First-principles data

formula  symmetry  theory  remark  energy of mixing from AgCNS and AgCNTe in the Pnnm structure [meV/atom]
Ag4C4N4Te3S  Pm  HSE06 hybrid DFT  doubtful: it includes the strain energy of another functional's geometry  5.997